N12 predicts that Ge1 O8 Si1 Sr4 [Cmmm] (remark: doubtful) has a hole mass (harmonic mean over directions) of 1.451 m_e. HSE gives Al2 Mn1 Ni1 [P4/mmm] a calculated band gap of 0.00 eV. vdW-DF-cx predicts that a neutral tin vacancy in Sn2 Zn1 [Fm-3m] (24-site supercell) (remark: doubtful) has a density of states within about 0.4 eV of the Fermi level of 0.428 states/eV per atom. HSE06+D3(BJ) gives a tungsten substitutional on molybdenum (next to 2 Mo, 5 Se and 1 Te) in Mo2 Se3 Te1 [Pm] (on 1 of 8 sublattice sites) a substitution energy of 0.36 eV. DFT-LDA predicts that Pt5Pd2Zn [Pbam] has a density of states within about 0.4 eV of the Fermi level of 1.127 states/eV per atom. GGA-PBEsol predicts that a germanium substitutional on zinc in La3 Pd4 Zn4 [C2/m] (on 1 of 12 sublattice sites) has a density of states within about 0.4 eV of the Fermi level of 0.547 states/eV per atom. HSE12 predicts that Al15 Fe9 O32 [C2/m] (remark: not the ground state) has a largest spin moment on one atom of 4.184 μB. r2SCAN+SOC predicts that a neutral germanium vacancy in Ge3 La8 Se5 [R-3m] (32-atom cell, chemical potentials of the pure elements) (remark: doubtful: it includes the strain energy of another functional's geometry) has a formation energy of 2.89 eV. HSE gives Ag5 Cu3(1 0 0) surface [C2/m] (film thickness 9.0 Å) a calculated band gap of 0.00 eV. HSE gives Rh1 Ru5(11-20) surface [P-6m2] (film thickness 5.4 Å) a density of states within about 0.2 eV of the Fermi level of 0.943 states/eV per atom. r²SCAN predicts that a neutral sodium antisite on the hafnium site in Bi1 Hf2 Na1 O6 [C2/m] (30-atom cell, chemical potentials of the pure elements) (remark: doubtful) has a formation energy of 7.65 eV. HSE gives In substituting for Ag in AgCuSn [F-43m] (1 in 8) a density of states within about 0.4 eV of the Fermi level of 0.325 states/eV per atom.